Computed values

## AlH6Ni [R-3]
DFT-PBEsol results
density: 2.661 g/cm³
mean distance to the nearest neighbour: 1.565 Å
lattice constant a: 4.202 Å
lattice constant c: 11.23 Å
mean distance from the Ni site to its 6 nearest neighbours: 1.534 Å